Calculated properties

single Co atom adsorbed on the Ag(111) surface at a biaxial tensile strain of 3% | r2SCAN+rVV10 | nearest-neighbor Ag distance at the saddle point of the minimum-barrier hop 2.50 Å | adatom height at the transition state of the easiest hop, relative to the clean surface's outermost atom 1.78 Å | Bader charge at the saddle point for the most favorable hop 0.19 e | Hirshfeld spin moment (absolute value) of the diffusing adatom at the top of the lowest hopping barrier 2.17 Bohr magnetons